tetragonal ordered Hf0.25Ti0.75 (space group #123)
functional: GGA-PBE
density of electronic states g(E) within roughly 0.4 eV on either side of the Fermi level: 1.701 states/eV per atom

ZrTiVN3 (space group P-3m1), S substituting for N (next to 6 Zr), 16.7% S
functional: GGA-PBE
density of electronic states g(E) within roughly 0.4 eV on either side of the Fermi level: 0.656 states/eV per atom